| crystal | case | theory | remark | result |
|---|---|---|---|---|
| thermal ALD of NiSi on Ni/Si-terminated NiSi(010) (axes b < a < c) from Ni(EtCp)2, then SiH3Cl | doses: 10 Pa for 2 s then 100 Pa for 10 s, with 5 s purges | a mean-field microkinetic model on rev-vdW-DF2 (worse than guessing on published processes) | this model missed its lab check; growth from the precursor alone may be false; the model has no sink for the precursor's carbon, so any that stays limits growth; no growth of NiSi; that may be false, as this functional puts deposition too far uphill | net Ni deposition per ALD cycle at 100 °C 0.011 atoms/nm²; net Si deposition per ALD cycle at 100 °C 0.022 atoms/nm² |
| thermal ALD of Ni2Si on Ni-terminated δ-Ni2Si(100) (axes b < a < c) from Ni(EtCp)2, then Si2H6 | doses: 10 Pa for 2 s then 100 Pa for 10 s, with 5 s purges | a mean-field microkinetic model on optB88-vdW//rev-vdW-DF2 (worse than guessing on published processes) | this model missed its lab check; growth from the precursor alone may be false; the model has no sink for the precursor's carbon, so any that stays limits growth; saturation is unsure, as dense layers rebuild the surface; unlimited, CVD-like growth from an endless supply of gas, off the film's composition, with solid C favoured; not yet steady | net Ni deposition per ALD cycle at 300 °C 1.0 atoms/nm²; net Si deposition per ALD cycle at 300 °C 2.1 atoms/nm² |
| thermal ALD of Ni on Ni(111) from Ni(Me-amd)2, then Zn(C2H5)2 | doses: 10 Pa for 2 s then 100 Pa for 10 s, with 5 s purges, Me-amd: N,N'-dimethylacetamidinate | a mean-field microkinetic model on r2SCAN+rVV10//rev-vdW-DF2 (worse than guessing on published processes) | this model missed its lab check; the model has no sink for the precursor's carbon, so any that stays limits growth; the cycles deposit an excess of the co-reactant's metal, with solid C favoured; the co-reactant alone keeps depositing its own metal; the outcome rests on a by-product's vapour pressure, which is very unsure | net Ni deposition per ALD cycle at 200 °C 0.00 atoms/nm²; net Ni deposition per ALD cycle at 300 °C 0.00 atoms/nm²; net Ni deposition per ALD cycle at 400 °C 0.00 atoms/nm² |